Simulation summary

Crystal  System  Method  Remark  Result
β-Si3N4(0001) with 6.0 OH and 6.0 NH per nm², carrying the product of O-H* + Mo(C6H6)2 → O-Mo(C6H6)(C6H6·H)*  reaction Mo(C6H6)(C6H6·H)* + H2 → MoH(C6H6)(C6H6·H)* + H* (with that H on an atom that held the fragment), lateral cell area 1.50 nm², under 10 Pa of gas  transition-state theory on HSE06-D3(BJ)//r2SCAN+rVV10  not checked against measurements; a by-product's leaving isn't counted; a higher saddle may lie on the way; a lower path may exist; a product has no bond to the surface, and might desorb; other bonds change too; the product can fall back, so it assumes a further step that takes 1 s; the slab has a lower form; with estimated vibrations  log10(net TOF / s⁻¹) at 150 °C, without competing reactions -8.2; log10(net TOF / s⁻¹) at 250 °C, without competing reactions -6.1; log10(net TOF / s⁻¹) at 350 °C, without competing reactions -6.1; log10(net TOF / s⁻¹) at 450 °C, without competing reactions -6.8
bare (110) face of tungsten  reaction [C2H5O]* + MoO2Cl2 → Cl* + [C2H5O]MoO2Cl* at a full inhibitor layer of ethanol (bound by EtOH → C2H5O* + ½ H2; 6.7 per nm²), less one molecule per cell,, lateral cell area 1.48 nm², under 10 Pa of gas  transition-state theory on optB88-vdW//r2SCAN+rVV10  not checked against measurements; from a constrained structure, not a true saddle; other bonds change too; the adsorbed precursor is ionized, so this holds only at about one per cell; the reference layer relaxed to a lower form; the top may be a constrained point on the way into the layer; with estimated vibrations  log10(net TOF / s⁻¹) at 250 °C, without competing reactions 1.2; log10(net TOF / s⁻¹) at 400 °C, without competing reactions 0.8; log10(net TOF / s⁻¹) at 550 °C, without competing reactions 0.6
bare (0001) face of ruthenium  reaction [C6H17N2Si]* + Ru(acac)3 → acac* + [C6H17N2Si]Ru(acac)2* (Ru(acac)3 = tris(acetylacetonato)ruthenium) at a full inhibitor layer of bis(dimethylamino)dimethylsilane (bound by SiMe2(NMe2)2 → SiC6H17N2* + ½ H2; 1.9 per nm²), lateral cell area 1.57 nm², under 10 Pa of gas  transition-state theory on rev-vdW-DF2//r2SCAN+rVV10  not checked against measurements; from a constrained structure, not a true saddle; the final products' energy is unknown; with estimated vibrations  log10(net TOF / s⁻¹) at 150 °C, without competing reactions -35.6; log10(net TOF / s⁻¹) at 250 °C, without competing reactions -30.2; log10(net TOF / s⁻¹) at 350 °C, without competing reactions -26.5
amorphous HfO2 with 6.7 OH per nm²  reaction O-[C3H9Si]* + InCp → O-In* + [C3H9Si]C5H5 (InCp = (cyclopentadienyl)indium) at a full inhibitor layer of (dimethylamino)trimethylsilane (bound by SiMe3(NMe2) + H* → SiC3H9* + C2H7N; 2.5 per nm²), 1.19 nm² cell, gas at 10 Pa  transition-state theory on ωB97M-V//r2SCAN+rVV10  not checked against measurements; a higher saddle may lie on the way; from a constrained structure, not a true saddle; one patch of a glass that a learned potential made; with estimated vibrations  log10(net TOF / s⁻¹) at 150 °C, without competing reactions -22.6; log10(net TOF / s⁻¹) at 250 °C, without competing reactions -18.3; log10(net TOF / s⁻¹) at 350 °C, without competing reactions -15.2
bare (111) face of copper  reaction [C5HF6O2]* + HfCl4 → Cl* + [C5HF6O2]HfCl3* at a full inhibitor layer of hexafluoroacetylacetone (enol) (bound by Hhfac → C5HO2F6* + ½ H2; 2.7 per nm²), lateral cell area 1.48 nm², under 10 Pa of gas  transition-state theory on optB88-vdW//r2SCAN+rVV10  not checked against measurements; a higher saddle may lie on the way; a product has no bond to the surface, and might desorb; from a constrained structure, not a true saddle; the top may be a constrained point on the way into the layer; with estimated vibrations  log10(net TOF / s⁻¹) at 150 °C, without competing reactions -1.8; log10(net TOF / s⁻¹) at 250 °C, without competing reactions -1.4; log10(net TOF / s⁻¹) at 350 °C, without competing reactions -1.3
methylated amorphous SiO2 with 2.8 × 10¹⁴ Si-CH3/cm² and 1.4 × 10¹⁴ OH/cm² (SiOCH model)  reaction Ru(PhEt)(Et-chd) → Ru(PhEt)* + Et-chd (Ru(PhEt)(Et-chd) = (1-ethyl-1,4-cyclohexadiene)(ethylbenzene)ruthenium) at a full inhibitor layer of bis(dimethylamino)dimethylsilane (bound by SiMe2(NMe2)2 + H* → SiC4H12N* + C2H7N; 0.7 per nm²), lateral cell area 1.45 nm², under 10 Pa of gas  transition-state theory on ωB97M-V//r2SCAN+rVV10  not checked against measurements; a spectator ligand has slipped on or left its metal; no saddle was found; one patch of a glass that a learned potential made; the products lie above the transition state; the slab may have a lower form; with estimated vibrations  log10(net TOF / s⁻¹) at 150 °C, without competing reactions -32.3; log10(net TOF / s⁻¹) at 250 °C, without competing reactions -25.3; log10(net TOF / s⁻¹) at 350 °C, without competing reactions -20.6
clean TiN(100)  reaction Mo(CO)6 → Mo(CO)5* + CO* at a full inhibitor layer of hexafluoroacetylacetone (enol) (bound by Hhfac → C5HO2F6* + ½ H2; 2.8 per nm²), less one molecule per cell,, lateral cell area 1.78 nm², under 10 Pa of gas  transition-state theory on optB88-vdW//r2SCAN+rVV10  not checked against measurements; its electronic state is in doubt; the product can fall back, so it assumes a further step that takes 1 s; with estimated vibrations  log10(net TOF / s⁻¹) at 150 °C, without competing reactions -16.9; log10(net TOF / s⁻¹) at 250 °C, without competing reactions -16.7; log10(net TOF / s⁻¹) at 350 °C, without competing reactions -16.6
wurtzite CoO(0001) with 5.7 bridging OH per nm² (a model of cobalt's native oxide)  reaction O-H* + Hf(NMe2)4 → O-Hf(NMe2)3* + HNMe2 (Hf(NMe2)4 = tetrakis(dimethylamido)hafnium) at a full inhibitor layer of 3-hexyne (bound by hexyne + H* → C6H11*; 2.8 per nm²), 1.40 nm² cell, gas at 10 Pa  transition-state theory on r2SCAN+rVV10  not checked against measurements; from a constrained structure, not a true saddle; the final products' energy is unknown; with estimated vibrations  log10(net TOF / s⁻¹) at 150 °C, without competing reactions -47.3; log10(net TOF / s⁻¹) at 250 °C, without competing reactions -39.3; log10(net TOF / s⁻¹) at 350 °C, without competing reactions -33.9
bare (0001) face of cobalt  reaction [C4H7O]* + MoCl5 → Cl* + [C4H7O]MoCl4* at a full inhibitor layer of butanal (bound by butanal → C4H7O* + ½ H2; 6.1 per nm²), lateral cell area 1.47 nm², under 10 Pa of gas  transition-state theory on r2SCAN+rVV10  not checked against measurements; a structure isn't fully relaxed; an upper limit; from a constrained structure, not a true saddle; the adsorbed precursor is ionized, so this holds only at about one per cell; the final products' energy is unknown; the top may be a constrained point on the way into the layer; the true top may be higher; with estimated vibrations  log10(net TOF / s⁻¹) at 250 °C, without competing reactions -22.2; log10(net TOF / s⁻¹) at 400 °C, without competing reactions -17.5; log10(net TOF / s⁻¹) at 550 °C, without competing reactions -14.4
(0001) facet of hexagonal La2O3 bearing 10.0 hydroxyl (OH) groups per square nanometer  reaction Ru(tmm)(CO)3 → Ru(tmm)(CO)2* + CO (Ru(tmm)(CO)3 = tricarbonyl(trimethylenemethane)ruthenium) at a full inhibitor layer of butanethiol (bound by BuSH + OH* → C4H9S* + H2O; 5.8 per nm²), lateral cell area 1.20 nm², under 10 Pa of gas  transition-state theory on ωB97M-V//r2SCAN+rVV10  not checked against measurements; from a constrained structure, not a true saddle; the final products' energy is unknown; the slab has a lower form; the surface has many forms, and lower ones may exist; with estimated vibrations  log10(net TOF / s⁻¹) at 150 °C, without competing reactions -95.3; log10(net TOF / s⁻¹) at 250 °C, without competing reactions -77.4; log10(net TOF / s⁻¹) at 350 °C, without competing reactions -65.1
amorphous MoO3 with 4.1 OH per nm² (a model of molybdenum's native oxide)  reaction Ru(PhEt)(Et-chd) → C16H21Ru* + H* (by C-H scission; Ru(PhEt)(Et-chd) = (1-ethyl-1,4-cyclohexadiene)(ethylbenzene)ruthenium), 1.46 nm² cell, gas at 10 Pa  transition-state theory on optB88-vdW//r2SCAN+rVV10  r2SCAN+rVV10 missed its lab check on sticking probabilities; a by-product's leaving isn't counted; a lower path may exist; an upper limit; from a constrained structure, not a true saddle; its electronic state is in doubt; one patch of a glass that a learned potential made; other bonds change too; the product can fall back, so it assumes a further step that takes 1 s; with estimated vibrations  log10(net TOF / s⁻¹) at 150 °C, without competing reactions -8.8; log10(net TOF / s⁻¹) at 250 °C, without competing reactions -7.2; log10(net TOF / s⁻¹) at 350 °C, without competing reactions -6.1; log10(net TOF / s⁻¹) at 450 °C, without competing reactions -5.5
hydroxylated monoclinic ZrO2(-111), with 4.5 bridging OH per nm², carrying the product of O-H* + MoOF4 → O-MoOF3* + HF  reaction MoOF3* + H2 → MoHF3(OH)*, 1.33 nm² cell, gas at 10 Pa  transition-state theory on r2SCAN+rVV10  not checked against measurements; includes a rearrangement of the surface; the product can fall back, so it assumes a further step that takes 1 s; with estimated vibrations  log10(net TOF / s⁻¹) at 150 °C, without competing reactions -14.1; log10(net TOF / s⁻¹) at 250 °C, without competing reactions -13.6; log10(net TOF / s⁻¹) at 350 °C, without competing reactions -13.3; log10(net TOF / s⁻¹) at 450 °C, without competing reactions -13.0
bare (110) face of molybdenum  reaction [C2H5S]* + Mo(CO)6 → [C2H5S]Mo(CO)5* + CO at a full inhibitor layer of diethyl sulfide (bound by Et2S → C2H5S* + C2H5*; 2.6 per nm²), lateral cell area 1.54 nm², under 10 Pa of gas  transition-state theory on rev-vdW-DF2//r2SCAN+rVV10  not checked against measurements; from a constrained structure, not a true saddle; with estimated vibrations  log10(net TOF / s⁻¹) at 150 °C, without competing reactions -11.0; log10(net TOF / s⁻¹) at 250 °C, without competing reactions -9.2; log10(net TOF / s⁻¹) at 350 °C, without competing reactions -8.2
bare (111) face of rhodium  reaction SiMe3(NMe2) → SiMe3* + NMe2* (SiMe3(NMe2) = (dimethylamino)trimethylsilane), lateral cell area 0.99 nm², under 10 Pa of gas  transition-state theory on r2SCAN+rVV10  this method missed its lab check on sticking probabilities; crowded by its periodic images; from a constrained structure, not a true saddle; r2SCAN+rVV10's magnetism here may be an artefact; the product can fall back, so it assumes a further step that takes 1 s; with estimated vibrations  log10(net TOF / s⁻¹) at 150 °C, without competing reactions 4.3; log10(net TOF / s⁻¹) at 250 °C, without competing reactions 3.7; log10(net TOF / s⁻¹) at 350 °C, without competing reactions 1.2; log10(net TOF / s⁻¹) at 450 °C, without competing reactions -0.9
(110) face of silicon in which every outermost atom carries one hydrogen atom  reaction Ge2H6 → GeH2(GeH3)* + H* (opening one of the surface's Si-Si bonds), lateral cell area 1.25 nm², under 10 Pa of gas  transition-state theory on ωB97M-V//r2SCAN+rVV10  r2SCAN+rVV10 missed its lab check on sticking probabilities; a higher saddle may lie on the way; other bonds change too; the product can fall back, so it assumes a further step that takes 1 s  log10(net TOF / s⁻¹) at 150 °C, without competing reactions -28.1; log10(net TOF / s⁻¹) at 250 °C, without competing reactions -22.6; log10(net TOF / s⁻¹) at 350 °C, without competing reactions -18.9; log10(net TOF / s⁻¹) at 450 °C, without competing reactions -16.5
a-Si2N2O surface with 1.7 NH2 nm⁻², 3.4 OH nm⁻² and 3.4 NH nm⁻²  reaction O-H* + Hf(NMe2)4 → O-Hf(NMe2)3* + HNMe2 (Hf(NMe2)4 = tetrakis(dimethylamido)hafnium) at a full inhibitor layer of (dimethylamino)trimethylsilane (bound by SiMe3(NMe2) + H* → SiC3H9* + C2H7N; 2.5 per nm²), less one molecule per cell,, lateral cell area 1.18 nm², under 10 Pa of gas  transition-state theory on HSE06-D3(BJ)//r2SCAN+rVV10  not checked against measurements; its edge-sharing tetrahedra may be unusually reactive; one patch of a glass that a learned potential made; the slab has a lower form; with estimated vibrations  log10(net TOF / s⁻¹) at 150 °C, without competing reactions -3.9; log10(net TOF / s⁻¹) at 250 °C, without competing reactions -4.5; log10(net TOF / s⁻¹) at 350 °C, without competing reactions -4.8
amorphous Al2O3 with 7.2×10¹⁴ OH/cm²  reaction O-H* + MoO2Cl2 → O-MoO2Cl* + HCl at a full inhibitor layer of octylphosphonic acid (bound by OctPO3H2 → OctPO3H2*; 4.5 per nm²), less one molecule per cell,, lateral cell area 1.11 nm², under 10 Pa of gas  transition-state theory on r2SCAN+rVV10  not checked against measurements; from a constrained structure, not a true saddle; one patch of a glass that a learned potential made; the reference layer relaxed to a lower form; the slab has a lower form; the top may be a constrained point on the way into the layer; with estimated vibrations  log10(net TOF / s⁻¹) at 250 °C, without competing reactions -2.8; log10(net TOF / s⁻¹) at 400 °C, without competing reactions -2.3; log10(net TOF / s⁻¹) at 550 °C, without competing reactions -1.9
clean (100) surface of Si0.5Ge0.5 with p(2×2) ordering of buckled dimers  reaction Si3H8 → SiH(SiH3)2* + H*, lateral cell area 1.22 nm², under 10 Pa of gas  transition-state theory on rev-vdW-DF2//r2SCAN+rVV10  this method missed its lab check on sticking probabilities; a lower path may exist; one random arrangement of the alloy  log10(net TOF / s⁻¹) at 150 °C, without competing reactions 2.9; log10(net TOF / s⁻¹) at 250 °C, without competing reactions 2.1; log10(net TOF / s⁻¹) at 350 °C, without competing reactions 1.5; log10(net TOF / s⁻¹) at 450 °C, without competing reactions 0.3
amorphous WO3 with 4.1 OH per nm² (a model of tungsten's native oxide), carrying the product of O-H* + Ru(EtCp)(NC4H4) → O-Ru(EtCp)* + pyrrole  reaction Ru(EtCp)* + H2 → RuH(EtCp)* + H* (with that H on an atom that held the fragment), lateral cell area 1.46 nm², under 10 Pa of gas  transition-state theory on optB88-vdW//r2SCAN+rVV10  not checked against measurements; includes a rearrangement of the surface; one patch of a glass that a learned potential made; the product can fall back, so it assumes a further step that takes 1 s; the reference surface relaxed to a lower form  log10(net TOF / s⁻¹) at 150 °C, without competing reactions -17.4; log10(net TOF / s⁻¹) at 250 °C, without competing reactions -16.0; log10(net TOF / s⁻¹) at 350 °C, without competing reactions -15.1; log10(net TOF / s⁻¹) at 450 °C, without competing reactions -14.4
amorphous InGaZnO4 with 6.9×10¹⁴ OH/cm²  reaction Ru(dmbd)(CO)3 → RuC9H10O3* (in which its C bonds to the surface's O; Ru(dmbd)(CO)3 = tricarbonyl(2,3-dimethylbutadiene)ruthenium), lateral cell area 1.16 nm², under 10 Pa of gas  transition-state theory on r2SCAN+rVV10  this method missed its lab check on sticking probabilities; one patch of a glass that a learned potential made; the product can fall back, so it assumes a further step that takes 1 s; the slab has a lower form; with estimated vibrations  log10(net TOF / s⁻¹) at 150 °C, without competing reactions -8.2; log10(net TOF / s⁻¹) at 250 °C, without competing reactions -9.6; log10(net TOF / s⁻¹) at 350 °C, without competing reactions -10.5; log10(net TOF / s⁻¹) at 450 °C, without competing reactions -11.2
bare NiAl(110)  reaction Ru(dmbd)(CO)3 → C9H9O3Ru* + H* (by C-H scission; Ru(dmbd)(CO)3 = tricarbonyl(2,3-dimethylbutadiene)ruthenium), 0.92 nm² cell, gas at 10 Pa  transition-state theory on optB88-vdW//r2SCAN+rVV10  r2SCAN+rVV10 missed its lab check on sticking probabilities; assumes that the H is carried off; other bonds change too; the adsorbed molecule has a nearly broken bond; with estimated vibrations  log10(net TOF / s⁻¹) at 150 °C, without competing reactions -2.4; log10(net TOF / s⁻¹) at 250 °C, without competing reactions -2.6; log10(net TOF / s⁻¹) at 350 °C, without competing reactions -2.8; log10(net TOF / s⁻¹) at 450 °C, without competing reactions -2.8